a-InGaZnO (In:Ga:Zn = 1:4:1), O atom (bonded to 2 Ga and 2 Zn; 3.03 Å from the defect) at an O vacancy (charge +2; the missing O was bonded to 2 Ga and 1 Zn; nearest metals Ga at 2.3 Å, Zn at 2.4 Å, Ga at 2.6 Å, Ga at 3.5 Å and Ga at 3.6 Å) by DFT (r2SCAN) (remark: not checked against measurements; a learned potential made the glass; without the cell's charged background, about 0.2 eV higher per unit of positive charge; with the core hole its sign may differ) => initial-state O 1s core-level shift (CLS) from the mean O binding energy in the defect-free film 0.33 eV, initial-state O 1s core-level binding energy shift relative to the same atom in the defect-free structure 0.12 eV
hexagonal La2O3 (P-3m1), F on O's site next to N on O's site, charge -1, spin 1/2, on the O site with 6 La at a mean 2.73 Å and the O site with 4 La at a mean 2.39 Å, about Cs symmetry by hybrid DFT (HSE06) (remark: this charge is never the stable one; the defect's images may have set the spin's place) => summed spin population Σρ(F) 0.01 electrons, summed spin population Σρ(La) 0.52 electrons, summed spin population Σρ(N) 0.06 electrons, summed spin population Σρ(O) 0.41 electrons
Y at an Ru site in a-Ru70Ta30, mean across local environments, one per site by DFT (r2SCAN) (remark: a learned potential made the glass) => Bader effective charge of Y, positive for electron loss 1.49 e, VB(Y) 13.0 Å³, μ(Y) 0 Bohr magnetons, nearest-neighbor distance of Y 2.66 Å
interstitial nitrogen near the interface between amorphous HfO2 and the underlying amorphous InGaZn4O7, 0.6 Å into the amorphous HfO2 from interface 2, bonded to 3 O at charge +5, bonded to 1 Hf + 1 In + 1 O + 1 Zn at charge -1 by hybrid DFT (HSE06) (remark: one site in one model; includes a wider rearrangement of the stack; its depth differs with its charge; this method missed its lab check) => U_eff (q = +1) -0.12 eV
SiO2(101) (α-cristobalite, 4.9 single silanols/nm²), reaction O-Si(SiCl3)Cl2* + H2O → O-SiCl2(OH)* + SiHCl3 (co-reactant's ligand exchange; following O-H* + Si2Cl6 → O-Si(SiCl3)Cl2* + HCl; the grafted Si is bonded to one O of the surface; SiCl3 = trichlorosilyl), 1.63 nm² supercell by HSE06-D3(BJ)//r2SCAN+rVV10 (remark: other bonds change too) => theoretical final-state band gap Eg of the thin slab (with surface states, without any gas-phase product) 7.53 eV, energy of the slab's highest occupied state with respect to vacuum after reaction and desorption of any gaseous byproduct -8.66 eV, post-reaction slab LUMO (vs. vacuum, any volatile product removed) -1.13 eV
gas-phase silylation Rh(EtCp)(cod) + SiH4 → Rh(SiH3)(cod) + EtCpH, EtCpH: 1-ethylcyclopentadiene, cod: 1,5-cyclooctadiene by ωB97X-D3(BJ) => ΔS_rxn at 298 K and 1 bar 67.7 J/(mol K), ΔZPVE from reactants to products 2.7 kJ/mol
CH3 adsorbed on Ru/Si-terminated CsCl-type RuSi(110) precovered with 14.4 Si per nm², surface cell area 0.97 nm² by optB88-vdW//rev-vdW-DF2 (remark: the same calculation in rev-vdW-DF2 missed its lab check on clean surfaces; the surface itself rearranges; the layer rearranges into a higher form than its reference, and a lower one may exist) => energy of adsorption (negative = exothermic) -2.56 eV, ΔE_ads relative to the clean surface (positive = weaker adsorption) -0.77 eV
Ru (0001) surface, no adsorbates, etch step CHF3(g) → CHF2 (on 2 Ru) + F (on 1 Ru) (CHF3 breaking its C-F bond), 1.01 nm² surface cell by r2SCAN+rVV10 (remark: its electronic state is in doubt) => F-C separation at the saddle point (bond broken in the reaction) 2.28 Å, lower bound for the TS imaginary mode (magnitude) 155 cm⁻¹
the reaction IrH(PF3)4* → IrH(PF3)3* + PF3* on Si-terminated IrSi(011) (axes b < a < c) by r2SCAN+rVV10//rev-vdW-DF2 (remark: the same calculation in rev-vdW-DF2 missed its lab check) => activation energy from the adsorbed reactant 0.16 eV, transition-state energy referenced to the vapor-phase reactant -1.09 eV
4H-SiC, H(i)–O(C) complex, k-type C site, M = 1 μB (q = 0), M = 0 μB (q = -1), metastable structure at q = 0 by HISS (remark: such values missed their lab check) => vertical optical transition energy for electron ionization at q = -1 2.02 eV, vertical emission energy for recombination of a valence band hole with the defect in charge state -1 1.66 eV
Ge–Ge bond rupture on OH⁻ attack in aqueous medium (germanium represented by the cluster Ge(GeH3)(OH)2–GeH3), 1 extra explicit H2O, 1 M etchant, associative mechanism by PBE0-D3(BJ)/SMD//B3LYP-D4 (remark: this method missed its lab check; with so few waters the barrier may be far off; ωB97M-V's barriers for Ge and SiGe are far above those from measured etch rates) => ΔG‡ at 25 °C (maximum rise in G from the reactants or any prior minimum) 60.7 kJ/mol, log10 of the pseudo-first-order Eyring rate constant per bond in s⁻¹ at 25 °C and 1 mol/L etchant 2.2
reduced-density amorphous InGaZnO4 (ρ = 5.24 g cm⁻³), Ga atom (bonded to 4 O; 3.60 Å from the defect) at an O vacancy with one H 2.5 Å away (charge -1; as H on metal; the missing O was bonded to 1 In and 2 Zn; the metals nearest to the vacant site are Zn at 1.2 Å, In at 1.9 Å, Zn at 2.8 Å, Ga at 3.1 Å and Ga at 3.4 Å) by HSE06 on r2SCAN geometries (remark: such values missed their lab check; a learned potential made the glass; metals trap two of the electrons, and in HSE06 such forms are almost never as stable as charge +1) => gallium-71 quadrupolar coupling C_Q 16.4 MHz
InAlP2 in space group P-4m2 doped to 1.4×10²¹ cm⁻³ with C on the P sublattice (6.25% of sites), ordered alloy, periodically repeated neutral dopants, lattice constants fixed at the undoped r2SCAN values, no SOC by DFT (r2SCAN) (remark: the same calculation in HSE06 missed its lab check) => rigid-band optical mass of the undoped host at the same hole density 0.694 m₀, unscreened intraband plasma energy ħω_p of the dopant-free host with the Fermi level rigidly shifted to the same hole density 1.64 eV
the reaction Si3H8* → SiH3SiH2* + SiH3* on Co/Si-terminated CoSi(100) precovered with 1.9 (Cp) per nm², 1.56 nm² cell by rev-vdW-DF2 (remark: this method missed its lab check on clean surfaces' barriers) => reverse activation energy relative to the separately adsorbed products 1.18 eV, transition-state energy referenced to the vapor-phase reactant -2.71 eV
M-phase (P21/c) ZrO2 (001) film with 6 layers of metal ions and vacuum on both sides, 2×1 cell, bare, 2 Sm and 1 V_O per 54 Å² cell with Sm substituted for Zr, dopants in the outermost cation layer by one-shot HSE06 on r2SCAN+rVV10 orbitals and geometries (remark: the same calculation in r2SCAN+rVV10 missed its lab check; the doped film is only metastable with the dopants in the middle; includes a rearrangement of a face with the dopants in the middle) => dopant segregation energy referenced to the mid-film site, negative when segregation is favored -0.545 eV per Sm
HfO2 (Pca21), Mg on Hf's site next to Zr on Hf's site, in its lowest form at each charge by hybrid DFT (HSE06) (remark: not checked against measurements) => V_rel (q = 0) 3.0 Å³, formation energy sensitivity to equibiaxial tensile strain in the (001) plane for the defect with charge 0, ∂E_form/∂ε 14 meV/%, formation energy change per unit tensile strain under [100] uniaxial stress, defect charge 0 50 meV/%
fragmentation of cyclo[CH(SiCl3)CHCHCHCH] into Cp and SiCl3 (all species adsorbed) on the (210) plane of HfSi (Si termination, axes ordered b < c < a) by optB88-vdW//rev-vdW-DF2 (remark: not checked against measurements) => reaction energy with each species adsorbed separately -2.10 eV
shorted thin-film capacitor of wurtzite-structured Al0.67Sc0.33N(0001) with Ti-terminated TiN(111) as top and bottom electrodes, 8 cation planes thick, ordered alloy with zigzag chains of the rarer cation, rock-salt TiN strained to fit the film, abrupt single-domain model, with Ru in place of the metal of the electrode's first plane at its top interface by PBEsol with a finer k-mesh on r2SCAN+rVV10 geometries (remark: not checked against measurements; the electrode is strained by up to 5.6%; an electrode reconstructed) => areal energy difference ΔE/A (polarised up minus polarised down) -2.00 J m-2
hexagonal Ti (No. 194), open [1-100] step on the (0001) surface, vicinal (11-27), 5.1 Å terraces, step height 1 ML, no reconstruction, avg. of 2 alternating steps, avg. over Ti sites with CN = 6 for r_cut = 3.41 Å by DFT (PBEsol) => z − z_bulk (z along the outward normal of the vicinal surface) -0.26 Å, mean signed deviation of bond lengths from their bulk values -3.0 %, centre of gravity of the occupied d states referenced to the Fermi energy -0.86 eV
beta-Ga2O3 (C2/m), Be on Ga's site next to F on O's site, charge 0, at a 4-fold site of Ga and a 3-fold site of O, Cs symmetry, atom: the defect's F, with 2 Ga and 1 Be as neighbours by DFT (r2SCAN) => Einstein wavenumber ν̃_E in the stiffest direction with the remaining atoms held fixed 336 cm⁻¹, middle principal Einstein frequency of the atom with the rest of the lattice held fixed 321 cm⁻¹, single-atom vibrational frequency in the softest direction with all other atoms frozen 233 cm⁻¹
reaction cyclo[C(CH2CH3)CH2CH2CHCH]* → EtCpH* + H* on Al-terminated Ni2Al3(10-11), EtCpH: 1-ethylcyclopentadiene by harmonic transition-state theory on RPBE//rev-vdW-DF2 => log10(kf/s⁻¹) at 200 °C 2.2, log10(kf/s⁻¹) at 300 °C 4.2, log10(kf/s⁻¹) at 400 °C 5.5, common logarithm of the rate constant of the back reaction in s⁻¹ per site, at 300 °C and unit coverages 3.1
bare MgO(100), ordered monolayer of the alcohol C8H18O (R-OH → RO* + H*, R = octyl, H* on a surface anion), 3.25 molecules per nm², 2 per cell by rev-vdW-DF2 (remark: this kind of calculation missed its lab check; protons moved, so the layer isn't quite the equation's product) => z_max(molecules) − z_max(uncoated surface), excluding H atoms 7.8 Å
amorphous SiO2 layer between (110)-oriented molybdenum electrodes with an additional 1.8 oxygen atoms per square nanometre, O atom (bonded to 1 Si at 1.57 Å and 1 Mg at 1.84 Å with an angle of 123°; bonded to the added Mg; 4.6 Å into the amorphous SiO2 from the electrode's outer plane) at Mg on Si's site (3.2 Å into the amorphous SiO2 from the electrode's outer plane) in a stack by LAK ΔSCF on r2SCAN geometries (remark: atoms' shifts narrowly missed their lab check; one small model of the interface; the stack has a lower, rebuilt form; includes a wider rearrangement of the stack; the shift's zero is unsure by a few tenths of an eV) => O 1s CLS vs. the mean BE 3–5.5 Å from the metal in defect-free a-SiO2 -1.87 eV
wurtzite GaN (No. 186), Li(Ga)–In(Ga) complex, charge 0, spin 1, about C1 symmetry, nucleus: N with 3 Ga at 1.94 to 1.95 Å and 1 Li at 2.24 Å, 3.55 Å from the atom with the most spin by DD-PBE0 on HSE06 geometries => isotropic hyperfine parameter A_iso of ¹⁴N 11.9 MHz, ¹⁴N anisotropic hyperfine constant b (A∥ = a + 2b) 16.3 MHz, e²Qq/h (¹⁴N) 3.70 MHz, spin density integrated over the atom's Voronoi cell 0.697 electrons